Calculated properties

- AuCrS₂ (space group #166): DFT (PBE) net magnetization 0.75 μB/atom
- NiFe(100) (space group #12), 8.3 Å thin film: DFT (PBE) net magnetization 1.69 μB/atom
- MnP, (001) film, thickness of about 9 Å, with substitution of the outermost P by Sb: RPBE net magnetization 1.07 μB/atom
- CoNiCu₂(110) (space group #47), 4.1 Å thin film: DFT (r2SCAN) net magnetization 0.64 μB/atom
- Fe₂Co₃(001) (space group #12), 4.0 Å thin film: DFT (PBEsol) net magnetization 2.19 μB/atom
- Ge₂MnTe₄ (space group #160), sheet, 1L: DFT-LDA net magnetization 0.42 μB/atom
- FeNiB(110) (space group #69), 5.3 Å thin film: DFT (PBEsol) net magnetization 0.76 μB/atom
- B2 CoFe(110) (space group #221), 4.0 Å thin film: DFT (PBE) net magnetization 2.27 μB/atom
- LiNiO₂(100) (space group #12), 9.5 Å thin film: DFT (PBEsol) net magnetization 0.26 μB/atom
- TiCrN₂(110) (space group #123), 6.2 Å thin film: DFT (PBEsol) net magnetization 0.70 μB/atom
- MnHgSeTe(112̄0) (space group #156), 8.8 Å thin film: DFT (PBEsol) (remark: not the ground state) net magnetization 1.25 μB/atom
- TiFeCl₆ (space group #146): rev-vdW-DF2 net magnetization 0.50 μB/atom
- PbMnCl₂I₂ (space group #10): PBE+D3(BJ) net magnetization 0.83 μB/atom
- Co(111) (space group #227), 5.6 Å thin film: DFT (PBEsol) net magnetization 1.72 μB/atom
- MnBiSbTe₄ (space group #160): DFT-LDA net magnetization 0.71 μB/atom
- Co2B, (101) film, about 8 Å thick, with C for the outermost B: WC net magnetization 0.65 μB/atom